Computed values

revPBE predicts that LaScSi2O7 in C2 has a me* of 2.47 m_0.